First-principles data

With HSE12s, we obtain for the (010) surface of PtAl3 (Pnma) (11.5 Å film) a computed energy band gap of 0.00 eV.
Calculations on Al3 Cu1 Ni1 (Cmcm) with HISS (remark: doubtful: it relaxed to a cell whose proportions differ from the given one's by over 8%) yield a computed energy band gap of 0.00 eV.
Calculations on In2AlBSb4 (Cm) with DFT-PBEsol yield a computed energy band gap of 0.00 eV.
Calculations on CuAlSTe (Cc) with hybrid DFT (HSE06) yield a computed energy band gap of 2.50 eV.
With hybrid DFT (HSE06), we obtain for Al1 Ca2 O6 Ru1 (Fm3̄m) (remark: not the ground state) a computed energy band gap of 1.77 eV.
With hybrid DFT (HSE06), we obtain for Al3 Cu2 Ni1 Y3 (P6̄2m) a computed energy band gap of 0.00 eV.
Calculations on the (001) surface plane of Mg1 O4 Ru1 (P2/c) (film thickness 10.1 Å) with HSE03 (remark: doubtful) yield a computed energy band gap of 0.33 eV.
With r2SCAN+rVV10, we obtain for a sheet of Mn1 Se1 Te1 (P3m1) (3-layer slab) a computed energy band gap of 0.00 eV.